RuAl in Pm-3m, adsorbed atomic C on the (110) surface, unreconstructed, with the step along [1-11], on the vicinal (5 4 -1) surface with terraces 10.9 Å wide, one C per 10.3 Å of step, with C in the terrace's middle, bonded to 1 Ru of the terrace
functional: PBEsol
height h above the ideal (unrelaxed) terrace: 1.88 Å
nearest C–Ru separation: 1.69 Å

W in Im-3m, solute Si on the (110) surface, unreconstructed, with the step along [1-11], on the vicinal (5 4 -1) surface with terraces 11.6 Å wide, one Si per 8.2 Å of step, with Si in place of a top-layer W atom in the terrace's middle
functional: PBEsol
height h above the ideal (unrelaxed) terrace: 0.00 Å
nearest Si–W separation: 2.69 Å

Rh in Fm-3m, solute Co on the (111) surface, unreconstructed, with the B step (close-packed, with a triangular microfacet), on the vicinal (332) surface with terraces 12.3 Å wide, one Co per 8.0 Å of step, with Co in place of a top-layer Rh atom in the terrace's middle
functional: PBEsol
height h above the ideal (unrelaxed) terrace: -0.14 Å
nearest Co–Rh separation: 2.55 Å